Calculated properties

[r2SCAN+SOC] tetragonal TiNb2Cu intermetallic [No. 99], neutral H interstitial (H_i), 32-atom cell, from the pure elements (remark: doubtful: it includes the strain energy of another functional's geometry): ΔE_f = -0.46 eV
[SevenNet-l3i5 (machine-learned potential)] tetragonal strontium aluminum niobate [No. 87], neutral missing Al atom (VAl), 40-atom cell, from the pure elements: ΔE_f = 11.96 eV
[SevenNet-l3i5 (machine-learned potential)] tetragonal NbWMo14 intermetallic [No. 123], neutral missing Mo atom (VMo) (site 5 of 5), 32-atom cell, from the pure elements: ΔE_f = 3.07 eV
[hybrid DFT (HSE06)] rhombohedral magnesium tin indium selenide (MgSnIn4Se8) [No. 160], neutral missing In atom (VIn) (4-fold site), 28-atom cell, from the pure elements (remark: doubtful: it includes the strain energy of another functional's geometry): ΔE_f = 0.25 eV
[DFT-PBEsol] tetragonal ordered CdS0.25Te0.75 [No. 115], neutral missing Cd atom (VCd) (next to 2 S and 2 Te), 32-atom cell, from the pure elements: ΔE_f = 2.72 eV
[r2SCAN+SOC] tetragonal Ir2Ni3Cu3Al8 intermetallic [No. 99], neutral missing Cu atom (VCu) (next to 8 Al, 5 Cu and 1 Ni), 32-atom cell, from the pure elements: ΔE_f = 0.60 eV
[hybrid DFT (HSE06)] triclinic Ti4CO5 [No. 2], neutral missing O atom (VO) (site 3 of 3), 30-atom cell, from the pure elements (remark: doubtful: it includes the strain energy of another functional's geometry): ΔE_f = 5.31 eV
[DFT-PBEsol] orthorhombic Ca2CdSbBi [No. 36], neutral Sb-on-Cd antisite defect (SbCd), 30-atom cell, from the pure elements: ΔE_f = 1.48 eV